Calculated properties

r²SCAN run on K2SrWO5 (space group P4/nmm) finished: atomic volume = 16.6 A^3/atom
r²SCAN run on HfMnN2 (space group I4_1/amd) finished: atomic volume = 11.3 A^3/atom
r2SCAN+U run on LiInCr4O8 (space group F-43m) finished: atomic volume = 10.7 A^3/atom
r²SCAN run on BH5Mg (space group P2_12_12_1) finished: atomic volume = 13.7 A^3/atom
r²SCAN run on KCu4Te4 (space group R-3m) finished: atomic volume = 28.2 A^3/atom
r²SCAN run on HgY2 (space group Pnma) finished: atomic volume = 27.7 A^3/atom
r2SCANh run on Cl4CsNaZn (space group I-4) finished: atomic volume = 33.1 A^3/atom
PBEsol run on AlFe2V (space group P4/mmm) finished: atomic volume = 11.2 A^3/atom